According to r2SCAN's bands with HSE06's correction to the gap (with spin-orbit coupling), rhombohedral scandium chloride (space group R-3, no. 148) (temperature: 600, doping: 21) has a computed band gap (+) or band overlap (−) with spin–orbit coupling of 5.14 eV. At the r2SCAN's bands with HSE06's correction to the gap (with spin-orbit coupling) level, rhombohedral Y2SiCl2 (space group R-3m, no. 166) (temperature: 600, doping: 20) shows a computed band gap (+) or band overlap (−) with spin–orbit coupling of 0.32 eV. According to r2SCAN's bands with HSE06's correction to the gap (with spin-orbit coupling), HoAgPF (space group P4/nmm) (temperature: 300, doping: 20) (remark: 4f levels left out) has a computed band gap (+) or band overlap (−) with spin–orbit coupling of 0.69 eV. At the r²SCAN level, orthorhombic TlGaAs2 (space group Pmc2_1, no. 26) (temperature: 300, doping: 20) shows a computed band gap (+) or band overlap (−) with spin–orbit coupling of 0.05 eV. According to r2SCAN's bands with HSE06's correction to the gap (with spin-orbit coupling), zinc-blende CuCl (space group F-43m) (temperature: 600, doping: 21) has a computed band gap (+) or band overlap (−) with spin–orbit coupling of 2.34 eV. According to r2SCAN's bands with HSE06's correction to the gap (with spin-orbit coupling), rhombohedral Ge5Te4Se (space group R3m, no. 160) (temperature: 300, doping: 20) has a computed band gap (+) or band overlap (−) with spin–orbit coupling of 0.54 eV.